Simulation summary

r²SCAN+rVV10 gives a lone F ad-atom on Rh(100) (remark: the program warned about an electronic state) a shortest distance to an Rh atom at the transition state of the lowest-barrier hop of 2.15 Å, a vertical distance above the clean surface's outermost atom at the saddle of the minimum-barrier hop of 1.40 Å, a Bader charge at the saddle point of the lowest-barrier hop of -0.67 e and a magnitude of the Hirshfeld atomic spin population N↑ − N↓ of the adatom at the easiest hop's saddle point of 0.00 Bohr magnetons.